Compound & Symmetry & Method & Remark & Result \\
\hline
GaSc4C2Sb & P-6m2 & r2SCAN & - & unscreened Drude plasma frequency ħω_p 4.50 eV; smallest principal Drude plasma energy ħω_p 0.41 eV; lowest volume plasmon energy Ep 14.03 eV; plasmonic quality factor −ε1/ε2 at 633 nm 0.10; solar absorptance αs (opaque) 46 %; VLT (10 nm film) 36 % \\
La2MnAl3 & R-3m & r2SCAN & - & nearest-neighbour bond length d(Mn–Al) 2.84 Å; shortest La–La bond length 3.34 Å \\
CuSe & Cmcm & r2SCAN+rVV10 & - & absorption cross section per particle volume (C_abs/V) for a small sphere immersed in water, 400 to 700 nm 20 μm²/μm³; absorption cross section per particle volume (C_abs/V) for a small sphere immersed in water, 700 to 1350 nm 17 μm²/μm³ \\
VTiKCl6 & C2/c & HSE06 & - & calculated band gap Eg 2.31 eV \\
BaPtZnIn2 & P4/nmm & r2SCAN & - & size of the Zn NMR quadrupolar coupling CQ 5.25 MHz; Zn NQR frequency ν_NQR (highest line) 1.57 MHz \\
HgTe & F-43m & r2SCAN+rVV10 & - & CIELAB lightness 68; a* value 1; CIE 1976 b* coordinate 7; CIELAB chroma C* 7 \\
InMnLaS3 & Pnma & r2SCAN & - & effective mass of electrons along the crystallographic c axis 1.8 m_0; electron m* (∥ b) 2.1 m_0; electron effective mass along [100] 10 m_0 \\
MoCu3O3F3 & R3 & r2SCAN & elastically unstable & elastic modulus c15 7.6 GPa \\
FeRh2Cu & Fm-3m & r2SCAN & - & elastic shear modulus 74.3 GPa; elastic modulus 200 GPa; Poisson ratio 0.34; crystallographic density Dx 10.4 g/cm^3; bulk modulus 212 GPa; universal anisotropy factor AU 3.0 \\
Ga2CuSe4 & P-42m & r2SCAN & - & copper 3d occupation number per atom 9.6; centre of gravity of the occupied Cu 3d states with respect to the Fermi energy -2.05 eV; gallium 4s occupation number per atom 1.0; centre of gravity of the occupied Ga 4s states with respect to the Fermi energy -7.28 eV; gallium 4p occupation number per atom 1.7; selenium 4p occupation number per atom 4.5 \\
Cr2SiB2 & Cmmm & r2SCAN & - & absorption cross section per particle volume (C_abs/V) for a small sphere immersed in water, 400 to 700 nm 12 μm²/μm³; absorption cross section per particle volume (C_abs/V) for a small sphere immersed in water, 700 to 1350 nm 3.4 μm²/μm³ \\
Sn5Te7 & P-3m1 & r2SCAN+rVV10 & - & bulk modulus B0 34 GPa \\